Computed values

We ran r2SCAN on a Zn atom (neighbours O at 2.01, 2.03, 2.06 and 2.09 Å; H at 1.90 Å; nearest metal Zn at 2.86 Å; 1.9 Å from the defect) at an O vacancy holding one H (charge +1; as H on metal; the missing O was bonded to 1 In, 2 Ga and 1 Zn; nearest metals Zn at 2.0 Å, Ga at 2.2 Å, In at 2.3 Å, Zn at 3.3 Å and Ga at 3.4 Å) in amorphous InGaZnO4 (remark: such values missed their lab check; a learned potential made the glass; includes a lasting rearrangement of the glass) and found that its QCC C_Q for Zn-67 is 13.1 MHz and its asymmetry parameter η of the electric field gradient tensor is 0.68.